First-principles data

Q: What does r2SCAN give for NbMoSi2N5 [R3m]?
A: The net magnetic moment μ is 0.00 μ_B/atom.

Task: estimate the the learned potential PET-OMATPES, at its own relaxed structure and not DFT's result for Bi₂Cl₁₃Mn₂Tl₃ [P1].
Answer: V0 (MLIP-relaxed structure) 33.53 Å³ per atom, MLFF-predicted E_form after MLFF relaxation -1.320 eV atom⁻¹ and energy relative to competing phases from a machine-learning potential at its own optimized geometries 27 meV atom⁻¹

Task: estimate the HSE06 result for Cs₂F₂O₄Os [Imm2].
Answer: calculated band gap Eg 3.65 eV

Q: What does r2SCAN give for Zr2CS [P-6m2]?
A: The incompressibility is 173 GPa.
When Zr2CS (MAX phase, P63/mmc) is measured, the bulk modulus is 186 GPa.

Task: estimate the DD-r2SCANH with spin-orbit coupling result for Y(CO₃)(OH)·H₂O [P2₁].
Answer: calculated band gap Eg 9.39 eV

Task: estimate the HSE06 result for Al2W3O12 [Pbcn].
Answer: net magnetic moment μ 0.00 μ_B/atom

Q: What does vdW-DF2 give for (C2H3N)2(Br2) [C2/m]?
A: The ΔHf is -0.02 eV atom⁻¹.

Q: What does PBE give for NbOsSi [P-62m] (no spin)?
A: The theoretical density is 11.44 g/cc, the E_coh is 7.20 eV atom⁻¹ and the density of states at the Fermi level is 0.84 per eV per atom.

Q: What does r2SCAN give for V2OCl2 [I4/mmm]?
A: The net magnetic moment μ is 0.00 μ_B/atom.

Q: What does r2SCAN give for Co₄Mn₂SbSn [P4/mmm]?
A: The theoretical density is 9.21 g/cc, the decomposition energy (negative if stable) is -15 meV atom⁻¹, the E_coh is 4.06 eV atom⁻¹ and the density of states at the Fermi level is 0.24 per eV per atom.

Q: What does HSE06 give for Au₃Bi₄La₃ [I4̄3d]?
A: The calculated minimum direct energy gap is 0.80 eV, the theoretical density is 11.03 g/cc and the decomposition energy (negative if stable) is -77 meV atom⁻¹.

Q: What does PBE give for Ir₃W₂Zr₃ [P6₃/mcm]?
A: The theoretical density is 13.96 g/cc, the decomposition energy (negative if stable) is 116 meV atom⁻¹, the E_coh is 7.72 eV atom⁻¹ and the density of states at the Fermi level is 0.65 per eV per atom.

Q: What does r2SCAN+U give for Ba₂FeO₆U [Fm3̄m]?
A: The theoretical density is 7.51 g/cc.

Task: estimate the LAK result for CsKP₃ [Fmmm].
Answer: mean atomic volume 31.5 Å³ per atom

Q: What does HSE06 give for 2H-tin disulfide?
A: The calculated band gap Eg is 2.39 eV.
When it is measured, the band gap is 2.2 eV (CdI2 type, berndtite).

Q: What does vdW-DF-cx give for magnesium tetrafluoroborate [P3̄m1]?
A: The theoretical density is 2.73 g/cc and the decomposition energy (negative if stable) is 36 meV atom⁻¹.

Q: What does r2SCAN+U give for CrGeO₆Sb [P4₂nm]?
A: The theoretical density is 6.15 g/cc and the decomposition energy (negative if stable) is -1 meV atom⁻¹.

Q: What does r2SCAN+U give for Li7Fe2O9 [P1]?
A: The largest atomic magnetic moment is 2.56 μ_B, the μ0M is 0.00 T and the energy advantage of parallel spin alignment over the best alternative arrangement is -14.7 meV per magnetic atom.

Q: What does r2SCAN give for I₉K₂Mn₂Na₃ [R3]?
A: The largest atomic magnetic moment is 4.43 μ_B, the μ0M is 0.00 T and the energy advantage of parallel spin alignment over the best alternative arrangement is 0.0 meV per magnetic atom.

Q: What does r2SCAN give for barium titanium selenide [Pnma]?
A: The net magnetic moment μ is 0.00 μ_B/atom.

Task: estimate the HSE06 result for CHBr₃ [P3̄].
Answer: calculated band gap Eg 4.83 eV

Task: estimate the r2SCAN+rVV10 result for Ag2SnBr6 [R-3].
Answer: ΔHf -0.62 eV atom⁻¹

Task: estimate the HSE06 result for Bi2Si2O5 [C2].
Answer: calculated band gap Eg 1.22 eV

Q: What does optB86b-vdW give for AgSnP2Se6 [C2]?
A: The theoretical density is 5.01 g/cc, the decomposition energy (negative if stable) is 4 meV atom⁻¹ and the density of states at the Fermi level is 0.39 per eV per atom.